Calculated properties

WC gives Zn6TiO8 (space group Fm-3m) (+0.75% uniaxial strain along [111]) an E(ε) − E(0) of 0.286 meV atom⁻¹ and a uniaxial stress (+ tensile, − compressive) of 1.202 GPa.